Cs$_2$TaOI$_5$ (I4mm, No. 107); r2SCAN+rVV10; electron effective mass in the lightest direction 0.71 m_e; maximum directional electron effective mass 14.73 m_e; DOS effective mass of electrons m$_{de}$ 1.65 m_e; energy separation to the next conduction band at the CBM 2.19 eV; minimum interband spacing to the next-higher band over near-edge electron states 1.78 eV; lowest hole effective mass in any crystal direction 0.75 m_e
full-Heusler Ba$_2$AuSb; r2SCAN+rVV10; electron effective mass in the lightest direction 0.20 m_e; maximum directional electron effective mass 0.20 m_e; DOS effective mass of electrons m$_{de}$ 0.96 m_e; energy separation to the next conduction band at the CBM 0.76 eV; minimum interband spacing to the next-higher band over near-edge electron states 0.60 eV; lowest hole effective mass in any crystal direction 0.28 m_e
CaMgCu$_2$As$_2$ (P4/nmm, No. 129); a calculation of effective masses (r2SCAN on HSE06's structure, without spin-orbit coupling); electron effective mass in the lightest direction 0.67 m_e; maximum directional electron effective mass 1.27 m_e; DOS effective mass of electrons m$_{de}$ 1.85 m_e; energy separation to the next conduction band at the CBM 0.03 eV; minimum interband spacing to the next-higher band over near-edge electron states 0.00 eV; direction-averaged hole mass 0.22 m_e
Tl$_2$CdSnTe$_4$ (I$\bar{4}$2m, No. 121); r2SCAN+rVV10; electron effective mass in the lightest direction 0.18 m_e; maximum directional electron effective mass 0.24 m_e; DOS effective mass of electrons m$_{de}$ 0.51 m_e; energy separation to the next conduction band at the CBM 1.81 eV; minimum interband spacing to the next-higher band over near-edge electron states 1.48 eV; lowest hole effective mass in any crystal direction 0.31 m_e